| Crystal | Symmetry | System | Theory | Result |
|---|---|---|---|---|
| sodium niobium oxide (NaNbO2) | P63/mmc, no. 194 | temperature: 300, bands: hse06, carriers: holes, doping: 19 | strained cells' stresses (r2SCAN) | longitudinal modulus, as AMSET was given it 312 GPa |
| RaAu2 | P6/mmm | - | isotropic Eliashberg theory in r2SCAN | superconducting temperature by isotropic Eliashberg theory in r2SCAN 0.0 K |